compound & space group & case & functional & remark & bond distance r_Zr–N (bond with the largest elongation, ε_tensile = 22.5%) [angstrom] & bond distance r_Zr–N (bond with the largest elongation, ε_tensile = 25%) [angstrom] & bond distance r_Zr–N (bond with the largest elongation, ε_tensile = 27.5%) [angstrom] & bond distance r_Zr–N (bond with the largest elongation, ε_tensile = 30%) [angstrom] & bond distance r_Zr–N (bond with the largest elongation, ε_tensile = 32.5%) [angstrom] & bond distance r_Zr–N (bond with the largest elongation, ε_tensile = 35%) [angstrom] \\
\hline
ZrN (zirconium mononitride) & Fm-3m & stretched along [110], otherwise unconstrained & r²SCAN & past the first instability in r2SCAN & 2.512 & 2.539 & 2.568 & 2.601 & 2.635 & 2.670 \\